DFT results

HISS predicts that O-site C with added F close to the a-HfO₂/a-InGaZnO₄ interface (in the amorphous InGaZnO₄, 3.1 Å away from interface 1) (remark: one site in one model; includes a wider rearrangement of the stack; an unsure charge correction; not checked against measurements) has a passivation energy with respect to molecular F₂ for EF at midgap of amorphous InGaZnO₄ (exothermic < 0) of -2.28 eV and an energy change on passivation from HF, evolving 1/2 H₂, with the Fermi level at midgap of amorphous InGaZnO₄ (exothermic < 0) of 0.76 eV.
HSE gives F added to a Si dangling bond backed by two C and one N, near the interface between nitrided SiO₂ and the (11-20) face of 4H-SiC (distance 0.7 Å from interface 1 into 4H-SiC) (remark: one site in one model; the site was built around H, so may be tight; a lower structure may be missing; not checked against measurements) a reaction energy ΔE for passivation with F₂ molecules as the atom reservoir (ΔE < 0 if exothermic, EF at midgap in 4H-SiC) of -5.80 eV and a passivation ΔE (exothermic negative) for reaction with HF giving off 1/2 H₂, Fermi level at gap center of 4H-SiC of -2.89 eV.
r²SCAN predicts that a regular Si-Si bond with added F near the interface of SiO2 on Si(001) (model 2) (1.9 Å into the Si from interface 1) (remark: one site in one model; not checked against measurements) has a passivation energy E_pass vs. molecular F₂ (EF = Ev + Eg/2 of Si, exothermic if negative) of -3.41 eV and a ΔE_rxn for passivation (HF in, 1/2 H₂ out, EF at Si midgap, neg. = exothermic) of -0.59 eV.